Crystal; Method; Reaction barrier measured from the adsorbed reactant [eV]
the reaction SiHCl* → SiCl* + H* on Si-terminated PtSi(011) (axes b < a < c); RPBE//rev-vdW-DF2; 0.47